DFT results

According to r²SCAN+rVV10, the reaction SiCl4(g) → SiCl3* + Cl* (dissociative adsorption; SiCl3 goes to the Ge atom and Cl to the Si atom) at the two atoms of one dimer (bare Si and bare Ge) on hydrogen-passivated (2×1) reconstruction of the silicon (001) surface, outside the reaction site (periodic surface cell, 2.36 nm²) has a TS distance between the Si and Ge atoms that become bonded of 3.17 Å, a TS distance between the Cl and Si atoms that become bonded of 2.38 Å, a transition-state interatomic distance of the Si–Cl bond broken in the reaction of 2.17 Å and a lower bound on ν_imag at the transition state of 107 cm^-1.